Simulation summary

[PBEsol] rhombohedral Ti2VMoC4 in R3m, #160: DOS within ~0.2 eV of E_F = 0.444 states/eV per atom, G_VRH = 203.6 GPa, VRH Young's modulus = 499.5 GPa, elastic modulus C11 = 571.6 GPa, elastic modulus C12 = 151.6 GPa, elastic modulus C13 = 191.1 GPa
[mBEEF] tetragonal TiCoNiCu in P4mm, #99, (110) face, film thickness 8.4 Å: DOS within ~0.2 eV of E_F = 0.575 states/eV per atom, DOS spin polarization near E_F = -28.34 %, largest local magnetic moment (spin contribution) = 1.295 Bohr magnetons
[mBEEF] La5Se4S in I4/mmm, (110) surface, 12.0 Å film: DOS within ~0.2 eV of E_F = 0.626 states/eV per atom
[r2SCAN+rVV10] Ni2Cu in C2/c, (001) surface, 10.1 Å film: DOS within ~0.2 eV of E_F = 1.129 states/eV per atom, DOS spin polarization near E_F = -74.78 %, largest local magnetic moment (spin contribution) = 0.824 Bohr magnetons
[BEEF-vdW] orthorhombic Mg2YAu in Cmcm, #63, (100) face, film thickness 10.9 Å: DOS within ~0.2 eV of E_F = 0.722 states/eV per atom
[r2SCAN+SOC] rhombohedral ordered In0.5Ga0.5P0.25Sb0.75 in R-3m, #166, (11-20) face, film thickness 7.9 Å (remark: doubtful): DOS within ~0.2 eV of E_F = 0.279 states/eV per atom
[HSE06] hcp calcium, (0001) face, film thickness 9.6 Å (remark: doubtful): DOS within ~0.2 eV of E_F = 1.154 states/eV per atom
[HSE06] tetragonal TaPd2 in I4/mmm, #139, (001) face, film thickness 4.2 Å: DOS within ~0.2 eV of E_F = 0.871 states/eV per atom
[r²SCAN] Zr5C2N3 in I4/mmm, (110) surface, 4.6 Å film: DOS within ~0.2 eV of E_F = 0.430 states/eV per atom
[SOGGA] SrPtAl2 in R-3m: DOS within ~0.2 eV of E_F = 0.716 states/eV per atom, average electron speed at the Fermi level = 4.062 10⁵ m/s
[PBEsol] tetragonal Ti4NiZn in P4/mmm, #123, (110) face, film thickness 4.2 Å: DOS within ~0.2 eV of E_F = 1.393 states/eV per atom
[r²SCAN] Ta8Sn in I4/mmm, (100) surface, 4.9 Å film: DOS within ~0.2 eV of E_F = 0.715 states/eV per atom
[MS-B86bl] tetragonal Ir2Pt in I4/mmm, #139, (100) face, film thickness 6.8 Å: DOS within ~0.2 eV of E_F = 1.518 states/eV per atom
[PBEsol+SOC] UB2 in P6/mmm: DOS within ~0.2 eV of E_F = 1.052 states/eV per atom, average electron speed at the Fermi level = 2.188 10⁵ m/s
[HSE06] Sc3Zr, film with its surfaces parallel to the (0001) planes, thickness ~8 Å, Hf replacing the outermost Sc atoms: DOS within ~0.2 eV of E_F = 1.535 states/eV per atom
[r2SCAN+SOC] tetragonal ScPd5Zn4 in P4/mmm, #123, (101) face, film thickness 9.3 Å (remark: doubtful): DOS within ~0.2 eV of E_F = 0.349 states/eV per atom
[BEEF-vdW] tetragonal Au8Al in I4/mmm, #139, (101) face, film thickness 14.4 Å: DOS within ~0.2 eV of E_F = 0.350 states/eV per atom
[r²SCAN] rhombohedral Ni2CuGe4 in R-3m, #166, (10-11) face, film thickness 9.8 Å: DOS within ~0.2 eV of E_F = 0.316 states/eV per atom
[PBEsol] trigonal Mg2In7 in P-31m, #162, (0001) face, film thickness 14.4 Å (remark: doubtful): DOS within ~0.2 eV of E_F = 0.405 states/eV per atom
[PBEsol] Co3AgCu2 in P3m1, (11-20) surface, 5.1 Å film: DOS within ~0.2 eV of E_F = 0.872 states/eV per atom, DOS spin polarization near E_F = -54.70 %, largest local magnetic moment (spin contribution) = 1.867 Bohr magnetons
[BEEF-vdW] tetragonal BaSr4Ca in P4/mmm, #123, (110) face, film thickness 13.3 Å: DOS within ~0.2 eV of E_F = 1.434 states/eV per atom
[AM05] Ta2Nb2Ru in I4/mmm, (001) surface, 16.3 Å film: DOS within ~0.2 eV of E_F = 1.310 states/eV per atom
[PBEsol] tetragonal ThPt2 in I4/mmm, #139, (100) face, film thickness 8.3 Å: DOS within ~0.2 eV of E_F = 0.576 states/eV per atom
[LDA] trigonal ZrCo2P2 in P-3m1, #164, (11-20) face, film thickness 7.3 Å: DOS within ~0.2 eV of E_F = 0.948 states/eV per atom
[r²SCAN] orthorhombic Y2Ni3 in Cmce, #64, (110) face, film thickness 8.8 Å: DOS within ~0.2 eV of E_F = 0.787 states/eV per atom
[r²SCAN] hexagonal AuAl in P6_3/mcm, #193, (0001) face, film thickness 4.8 Å (remark: doubtful): DOS within ~0.2 eV of E_F = 0.341 states/eV per atom
[r²SCAN] C40 vanadium disilicide in P6_422, #181, (11-20) face, film thickness 9.8 Å: DOS within ~0.2 eV of E_F = 0.587 states/eV per atom
[LDA] tetragonal platinum silicide in I4/mcm, #140: DOS within ~0.2 eV of E_F = 0.183 states/eV per atom
[r²SCAN] monoclinic Y6CSe5 in C2/m, #12, (010) face, film thickness 11.9 Å: DOS within ~0.2 eV of E_F = 0.628 states/eV per atom
[BEEF-vdW] tetragonal CrPd4Au4 in I4/mmm, #139, (100) face, film thickness 8.4 Å (remark: not the ground state): DOS within ~0.2 eV of E_F = 0.796 states/eV per atom, DOS spin polarization near E_F = 43.50 %, largest local magnetic moment (spin contribution) = 3.367 Bohr magnetons
[r²SCAN] rhombohedral Ca4Ag2Ga in R-3m, #166, (10-11) face, film thickness 13.1 Å: DOS within ~0.2 eV of E_F = 0.522 states/eV per atom
[HSE06] monoclinic CoNiInSb in P2_1, #4, (100) face, film thickness 4.9 Å: DOS within ~0.2 eV of E_F = 0.337 states/eV per atom, DOS spin polarization near E_F = 1.55 %, largest local magnetic moment (spin contribution) = 1.940 Bohr magnetons